Calculated properties

Task: estimate the r²SCAN result for tetragonal TiRuPdGa intermetallic (I-4m2).
Answer: formation energy -0.69 eV atom⁻¹

Q: What does MS2 give for monoclinic rubidium potassium gold phosphide (RbKAuP) (P2<sub>1</sub>/m)?
A: The formation energy is -0.44 eV atom⁻¹.

Task: estimate the r²SCAN result for Pb4Hg2S3Se3 (C2/m).
Answer: formation energy -0.47 eV atom⁻¹

Q: What does GGA-PBEsol give for monoclinic Ta<sub>2</sub>NbV<sub>3</sub>AsP<sub>5</sub> (Cm)?
A: The formation energy is -0.91 eV atom⁻¹.

Q: What does DFT-LDA give for trigonal barium bismuth oxide (BaBi<sub>2</sub>O<sub>6</sub>) (P-31m)?
A: The formation energy is -1.61 eV atom⁻¹.

Q: What does rSCAN give for orthorhombic titanium molybdenum germanide (TiMoGe) (Pmm2) (remark: doubtful: it includes the strain energy of another functional's geometry)?
A: The formation energy is -0.45 eV atom⁻¹.

Q: What does vdW-DF3-opt1 give for monoclinic LiAg<sub>2</sub>NbSe<sub>2</sub>S<sub>2</sub> (P2)?
A: The formation energy is -0.67 eV atom⁻¹.

Q: What does DFT-LDA give for GaAl4PAs4 (Imm2)?
A: The formation energy is -0.48 eV atom⁻¹.

Task: estimate the HSE result for rhombohedral Al<sub>4</sub>BP<sub>5</sub> (R3m).
Answer: formation energy -0.51 eV atom⁻¹

Q: What does HSE give for tetragonal strontium gold antimonide (Sr<sub>2</sub>AuSb) (P4/mmm) (remark: doubtful: it includes the strain energy of another functional's geometry)?
A: The formation energy is -0.90 eV atom⁻¹.

Q: What does HSE give for trigonal TiTa<sub>2</sub>CN<sub>2</sub> (P3m1)?
A: The formation energy is -0.99 eV atom⁻¹.

Q: What does revTPSS give for cubic Mg<sub>2</sub>NiIr intermetallic (Fm-3m)?
A: The formation energy is -0.16 eV atom⁻¹.

Q: What does GGA-PBEsol give for cubic ScPdPtSn intermetallic (F-43m)?
A: The formation energy is -0.94 eV atom⁻¹.

Q: What does HSE give for cubic LiYAuTl intermetallic (F-43m) (remark: doubtful: it includes the strain energy of another functional's geometry)?
A: The formation energy is -0.59 eV atom⁻¹.

Task: estimate the GGA-PBEsol result for hexagonal lanthanum zinc aluminum silicide (La<sub>3</sub>ZnAl<sub>3</sub>Si<sub>2</sub>) (P-62m).
Answer: formation energy -0.56 eV atom⁻¹

Task: estimate the r2SCAN+D4 result for triclinic H<sub>2</sub>AlI<sub>5</sub> (P1).
Answer: formation energy -0.58 eV atom⁻¹

Task: estimate the WC result for BaCa2Zn3O3S3 (R3) (remark: doubtful: it includes the strain energy of another functional's geometry).
Answer: formation energy -1.86 eV atom⁻¹

Task: estimate the r²SCAN result for tetragonal sodium gallium tin sulfide (NaGaSnS<sub>4</sub>) (I-4).
Answer: formation energy -0.86 eV atom⁻¹

Q: What does HSE give for orthorhombic B<sub>2</sub>NP (Pmn2<sub>1</sub>)?
A: The formation energy is -0.35 eV atom⁻¹.

Q: What does vdW-DF-cx give for trigonal aluminum lead oxide (AlPbO<sub>3</sub>) (P-31m) (remark: doubtful: it includes the strain energy of another functional's geometry)?
A: The formation energy is -2.03 eV atom⁻¹.

Q: What does DFT-LDA give for tetragonal silver cadmium aluminum selenide (AgCd<sub>2</sub>AlSe<sub>4</sub>) (I-42m)?
A: The formation energy is -0.56 eV atom⁻¹.

Task: estimate the MACE-MPA-0 (machine-learned potential) result for Cs4Ag2CuAuTe4 (Imm2).
Answer: formation energy -0.66 eV atom⁻¹

Q: What does RPA@r2SCAN give for RhNiAl2 (Fm-3m) (remark: doubtful: it includes the strain energy of another functional's geometry)?
A: The formation energy is -0.80 eV atom⁻¹.

Q: What does r²SCAN give for hexagonal CaCuAl intermetallic (P-62m)?
A: The formation energy is -0.25 eV atom⁻¹.